Simulation summary

K2SrO2 [#60] | HSE | formation energy: -1.62 eV/atom
Y3Ge8 [#71] | r²SCAN | formation energy: -0.49 eV/atom
Fe2CoSn [#63] | r²SCAN | formation energy: 0.06 eV/atom
trigonal hafnium molybdate [#164] | HSE | formation energy: -2.41 eV/atom
Ta2NbCo3Si3 [#44] | r²SCAN | formation energy: -0.62 eV/atom
Mg4Se3S [#65] | r²SCAN+rVV10 | formation energy: -1.52 eV/atom
Ti24N31 [Cmmm] | r²SCAN | formation energy: -1.68 eV/atom
NiHf7Ge16O48 [#3] | r²SCAN | formation energy: -2.27 eV/atom